## Tl3Ga3SeS2Te3 (P1), at 1 GPa
PET-OMAD-S+D3(BJ) (machine-learned potential) results
remark: without LO-TO splitting
highest optical phonon frequency at Γ: 320 1/cm

## ordered W₁.₅Mo₁.₅Al (P4̄m2)
PET-OMat-S (machine-learned potential) results
remark: without LO-TO splitting
highest optical phonon frequency at Γ: 335 1/cm

## NiSi2 (Fm-3m)
HISS results
remark: without LO-TO splitting
highest optical phonon frequency at Γ: 347 1/cm

## CdSO₄ (cadmium sulfate) (Cmcm)
PET-OMAD-S (machine-learned potential) results
remark: without LO-TO splitting
highest optical phonon frequency at Γ: 1193 1/cm

## cristobalite-type boron arsenate, biaxial ε_∥ = -2.4%, (110) plane
PET-MAD-S 1.6 (machine-learned potential) results
remark: without LO-TO splitting
highest optical phonon frequency at Γ: 969 1/cm

## 1T-hafnium diselenide (P3̄m1), shear strain of +4.5% between the [11̄00] and [0001] directions
r2SCAN+D3(BJ) results
remark: without LO-TO splitting
highest optical phonon frequency at Γ: 222 1/cm

## AlAg₂Au₂ (I4/mmm)
DFT (PBEsol) results
remark: without LO-TO splitting
highest optical phonon frequency at Γ: 262 1/cm

## CeNa₂CsCl₆ (R3)
MACE-MPA-0 (machine-learned potential) results
remark: without LO-TO splitting
highest optical phonon frequency at Γ: 228 1/cm

## HfSn₂SiO₈ (Cmmm)
PET-MAD-S 1.6+D3(BJ) (machine-learned potential) results
remark: without LO-TO splitting
highest optical phonon frequency at Γ: 829 1/cm

## YWO4 (Cmmm), -1% biaxial strain in the (001) plane
PET-OMAD-S (machine-learned potential) results
remark: without LO-TO splitting
highest optical phonon frequency at Γ: 786 1/cm

## In₂GaZnAu₄Ca₂ (C222)
DFT (PBEsol) results
remark: without LO-TO splitting
highest optical phonon frequency at Γ: 188 1/cm

## BiInY₆O₂ (Fm3̄m), [110] axis strained uniaxially by +1%
hybrid DFT (HSE06) results
remark: without LO-TO splitting
highest optical phonon frequency at Γ: 364 1/cm